crystal; symmetry; system; theory; remark; result
one Re atom on free-standing pristine monolayer InSe; -; where it lands; r²SCAN+rVV10; -; "Bader charge of Re 0.49 e; shortest Re-Se distance 2.77 Å"
Re interstitial in a-Ti42C17N41; -; relaxed from the largest voids, mean over sites; r2SCAN meta-GGA; a learned potential made the glass; "Bader charge of Re (at rest) 0.68 e; Bader volume of Re (at rest) 17.1 Å³; magnetic moment of Re (at rest) 0.0 μB; distance from Re to its nearest atom (at rest) 2.05 Å"
cubic Al; Fm-3m; (111) cleavage with Re replacing Al atoms at the fracture plane, 3.63 Re per nm² or 1 per 4 primitive cells of the plane, neutral cell, cut between atomic planes 2.30 Å apart, with Re on the relaxed surface after cleaving; r2SCAN meta-GGA; -; "Bader charge of Re -3.10 e; shortest Re-Al distance 2.584 Å; height of Re above the outermost host atom -0.28 Å"
Re interstitial in a-Ta36Si14N50; -; relaxed from the largest voids, mean over sites; r2SCAN meta-GGA; a learned potential made the glass; "Bader charge of Re (at the easiest hop's saddle) 0.43 e; Bader volume of Re (at the easiest hop's saddle) 17.7 Å³; magnetic moment of Re (at the easiest hop's saddle) 0.3 μB; distance from Re to its nearest atom (at the easiest hop's saddle) 2.03 Å"
cubic Ir; Fm-3m; Re substituting for Ir at the unstable stacking fault for 1/6[11-2] slip on (111); r2SCAN meta-GGA; -; "Bader charge of Re (on the site nearest the fault plane) 0.81 e; distance from Re to its nearest atom (on the site nearest the fault plane) 2.664 Å; Bader charge of Re (far from the fault) 0.83 e; distance from Re to its nearest atom (far from the fault) 2.698 Å; relaxation volume (far from the fault) 0.3 Å³"
lone rhenium atom on a free-standing one-layer 1H-TaS2 membrane with one missing S atom in the top face; -; where it lands from below; rev-vdW-DF2; -; "Bader charge of Re 0.17 e; Hirshfeld moment of Re 0.00 μB; net spin moment 0 μB; shortest Re-S distance 2.40 Å; shortest Re-Ta distance 2.51 Å"
one Re atom on free-standing pristine monolayer GaS; -; where it lands; r²SCAN+rVV10; -; "Bader charge of Re 0.38 e; Hirshfeld moment of Re 4.62 μB; net spin moment 5 μB; shortest Re-S distance 2.69 Å"
lone rhenium atom on a free-standing one-layer 1H-WS2 membrane with one missing S atom in the top face; -; where it lands from above; r²SCAN+rVV10; -; "Bader charge of Re 0.14 e; Hirshfeld moment of Re 2.60 μB; net spin moment 3 μB; shortest Re-W distance 2.62 Å"
hexagonal Ru; P6_3/mmc; Re_Ru at the (0001) I2 stacking fault; r2SCAN meta-GGA; -; "Bader charge of Re (on the site nearest the fault plane) 0.32 e; distance from Re to its nearest atom (on the site nearest the fault plane) 2.64 Å; Bader charge of Re (far from the fault) 0.35 e; distance from Re to its nearest atom (far from the fault) 2.641 Å; relaxation volume (far from the fault) 1.2 Å³"
cubic Rh; Fm-3m; rhenium on a rhodium site at a coherent twin boundary (CTB) on (111); r2SCAN meta-GGA; -; "Bader charge of Re (on the site nearest the fault plane) 0.64 e; distance from Re to its nearest atom (on the site nearest the fault plane) 2.655 Å; Bader charge of Re (far from the fault) 0.65 e; distance from Re to its nearest atom (far from the fault) 2.663 Å; relaxation volume (far from the fault) 0.7 Å³"
one Re adatom on freestanding monolayer h-BN with a ring vacancy of six atoms whose 6 edge atoms each bear one H; -; where it lands; r²SCAN+rVV10; -; "Bader charge of Re 0.28 e; Hirshfeld moment of Re 4.58 μB; net spin moment 5 μB; shortest Re-H distance 2.00 Å; shortest Re-B distance 2.22 Å"